## BaReO$_3$ [Pm$\bar{3}$m, cubic]
DFT-PBEsol results
position of the strongest infrared absorption line: 582 cm-1
IR intensity of the strongest mode: 5137 km/mol per formula unit
ΣI_IR/V (all modes): 109.77 km/mol per Å³
IR intensity ratio I$_{max}$/ΣI: 73 %
maximum phonon frequency ω$_{max}$ at the Gamma point (no NAC): 582 cm-1

## AuCl (aurous chloride) [Cmme, orthorhombic]
r²SCAN+rVV10 results
position of the strongest infrared absorption line: 269 cm-1
IR intensity of the strongest mode: 29 km/mol per formula unit
ΣI_IR/V (all modes): 1.32 km/mol per Å³
IR intensity ratio I$_{max}$/ΣI: 45 %
maximum phonon frequency ω$_{max}$ at the Gamma point (no NAC): 322 cm-1

## Rb4Fe3Cl12 [I4/mmm]
PBEsol+U results
position of the strongest infrared absorption line: 70 cm-1
IR intensity of the strongest mode: 870 km/mol per formula unit
ΣI_IR/V (all modes): 8.26 km/mol per Å³
IR intensity ratio I$_{max}$/ΣI: 22 %
maximum phonon frequency ω$_{max}$ at the Gamma point (no NAC): 349 cm-1